PET-MAD-S 1.6 (machine-learned potential) gives Zn2Zr6P (P-62m) a bulk modulus of 103 GPa. MACE-MPA-0 (machine-learned potential) predicts that PdV6Sb (Pm-3) has a bulk modulus of 139 GPa. PET-OMat-S (machine-learned potential) predicts that WNb2HfO10 (P4mm) has a bulk modulus of 106 GPa. PET-OMat-S (machine-learned potential) gives Al2CuZr2 (P4/mbm) (remark: doubtful: the cell is unstable against strain in DFT) a bulk modulus of 108 GPa. DFT-PBEsol gives CdHg2SeTe2 (Cm) a bulk modulus of 44 GPa. PET-OMAD-S (machine-learned potential) gives CsSbO2 (C2/c) a bulk modulus of 22 GPa. PET-OMat-S (machine-learned potential) predicts that CuRhAs (F-43m) has a bulk modulus of 133 GPa. PET-MAD-S 1.6 (machine-learned potential) predicts that Cd4STe3 (Pmm2) has a bulk modulus of 42 GPa.